r2SCAN+SOC gives Cd substituting for Mg (CdMg) in MgTiZn6 [P4/mmm, tetragonal] (1 out of 4) a density of states within about 0.4 eV of the Fermi level of 0.489 states/eV per atom.
hybrid DFT (HSE06) predicts that neutral Nb on the Rh site (NbRh) in Nb6RhAu [Pm-3, cubic] (periodic cell with 32 atoms) has a density of states within about 0.4 eV of the Fermi level of 0.666 states/eV per atom.
WC predicts that S substituting for As in Cu2HfAs2 [P-3m1] (1 in 18) has a density of states within about 0.4 eV of the Fermi level of 0.268 states/eV per atom.
DFT (r2SCAN) predicts that Ti substituting for Hf (TiHf) in Hf2Zr7 [P-62m, hexagonal] (1 out of 6) has a density of states within about 0.4 eV of the Fermi level of 1.042 states/eV per atom.
DFT (LDA) predicts that Ga substituting for B (GaB) (site 4 of 4) in TiNb3B4 [Pmm2, orthorhombic] (1 out of 16) has a density of states within about 0.4 eV of the Fermi level of 0.315 states/eV per atom.
DFT (r2SCAN) predicts that Sb substituting for Ti in B11 TiAg [P4/nmm] (1 in 16) has a density of states within about 0.4 eV of the Fermi level of 0.570 states/eV per atom.
r2SCAN+SOC gives Nb substituting for Ti (NbTi) in B19 TiPd [Pmma, orthorhombic] (1 out of 16) a density of states within about 0.4 eV of the Fermi level of 1.048 states/eV per atom.
DFT (r2SCAN) gives neutral Ni on the Sn site (NiSn) in HfRhNiSn [F-43m, cubic] (periodic cell with 32 atoms) a density of states within about 0.4 eV of the Fermi level of 0.690 states/eV per atom.
DFT-PBEsol gives Ni6InSn [P-6m2] a density of states within about 0.4 eV of the Fermi level of 1.094 states/eV per atom.
MN15-L gives Pt substituting for Sn (PtSn) in D019 Fe3Sn [P6_3/mmc, hexagonal] (1 out of 6) a density of states within about 0.4 eV of the Fermi level of 0.641 states/eV per atom, a spin polarisation near the Fermi level of -54.02 % and a largest spin moment on one atom of 2.961 μB.
AM05 predicts that SnAu2InBi [P3m1, trigonal] has a density of states within about 0.4 eV of the Fermi level of 0.418 states/eV per atom.
AM05 gives Ti3Ta2NbGe4 [Amm2, orthorhombic] a density of states within about 0.4 eV of the Fermi level of 0.414 states/eV per atom.
DFT (r2SCAN) predicts that Ag substituting for Pd (Ag_Pd) in A15 V3Pd (1 out of 8) has a density of states within about 0.4 eV of the Fermi level of 1.270 states/eV per atom.
DFT (r2SCAN) predicts that neutral Si on the Au site (SiAu) (8-fold site) in BaAu3Si [C2/m, monoclinic] (periodic cell with 30 atoms) has a density of states within about 0.4 eV of the Fermi level of 0.360 states/eV per atom.
r2SCAN+SOC gives Cl substituting for Te (ClTe) in La6IrTe2 [P31m, trigonal] (1 out of 6) a density of states within about 0.4 eV of the Fermi level of 0.963 states/eV per atom.
optPBE-vdW gives TaCo3 [I4/mmm, tetragonal] a density of states within about 0.4 eV of the Fermi level of 1.259 states/eV per atom.